crystal	symmetry	case	functional	WF [eV]
WTiN (110) surface	I41md	6.0 Å film	GGA-PBEsol	3.69